Simulation summary

crystal & system & theory & remark & result \\
\hline
zinc-blende carborundum & pair made of a Si vacancy and interstitial H (V_Si–H_i), 3C polytype, charge 0, spin 3/2, about C3v symmetry, nucleus: C with 4 Si at 1.88 to 1.90 Å, 2.91 Å from the atom with the most spin, mean of 3 alike & hybrid DFT (HSE06) & a state with opposed spins is lower; not HSE06's ground state & A(¹³C) principal value (smallest in magnitude) 4.45 MHz; intermediate-magnitude principal value of the ¹³C hyperfine tensor 4.50 MHz; ¹³C hyperfine tensor eigenvalue with the largest absolute value 9.40 MHz; core spin-polarisation contribution to the ¹³C Fermi contact term -1.58 MHz \\
clean Cu(111) & reaction Et2S → C4H9S* + H* (by C-H scission; Et2S = diethyl sulfide), simulation cell cross-section 0.88 nm² & optB88-vdW//r2SCAN+rVV10 & not checked against measurements & reaction energy to the adsorbed products relative to the separated reactants (annealed surface) -0.19 eV \\